Computed values

trinickel aluminide (Ni3Al) (Pm-3m), L1₂, (111) plane, [11-2] shear direction, other stresses zero by PBEsol (remark: past the first instability in PBEsol) => interatomic distance of the most elongated Ni-Al neighbor pair at 14% applied shear strain 2.638 Å, interatomic distance of the most elongated Ni-Al neighbor pair at 17.5% applied shear strain 2.678 Å, interatomic distance of the most elongated Ni-Al neighbor pair at 21% applied shear strain 2.719 Å, interatomic distance of the most elongated Ni-Al neighbor pair at 24.5% applied shear strain 2.761 Å